Calculations on oxygen vacancy in amorphous InGaZnO4 (cooling rate 3 K/ps) (sample size 30 (sites that can act as electron traps), Fermi level at EC) with HSE06 (relaxed in HSE06) (remark: a learned potential made the glass; not checked against measurements) yield a share of sites most stable in charge state +2 of 60 % and a share of sites most stable in charge state 0 of 40 %.
With r²SCAN, we obtain for an O vacancy in amorphous In-Ga oxide (In:Ga = 3:1) (28 sampled sites that can trap electrons, Fermi level at the conduction band minimum) (remark: a learned potential made the glass; not checked against measurements) a share of sites most stable in charge state +2 of 100 %.
With HISS, we obtain for an O vacancy holding two H in amorphous In-Ga-Zn oxide (In:Ga:Zn = 2:1:2) (sample size 7 (sites that can act as electron traps), Fermi level at EC) (remark: a learned potential made the glass; not checked against measurements) a share of sites most stable in charge state +2 of 100 %.
With HISS, we obtain for an O vacancy in amorphous In-Ga-Zn oxide (In:Ga:Zn = 4:1:1) (23 sampled sites that can trap electrons, Fermi level at the conduction band minimum) (remark: a learned potential made the glass; not checked against measurements) a share of sites most stable in charge state +2 of 52 % and a share of sites most stable in charge state 0 of 48 %.
With HSE06, we obtain for an O vacancy binding two H atoms in amorphous In-Zn-O (In:Zn = 2:1) (sample size 8 (sites that can act as electron traps), Fermi level at EC) (remark: a learned potential made the glass; not checked against measurements) a share of sites most stable in charge state +2 of 100 %.